First-principles data

When gaseous TeH(NEtMe) is calculated with PBE0-D3(BJ), the distance from the central Te to the ligand H atom is 1.679 Å, the distance from the central Te to the ligand N atom is 2.022 Å, the partial charge on the central Te from IAO population analysis is 0.31 e and the Bader charge of the central Te atom is 0.66 e.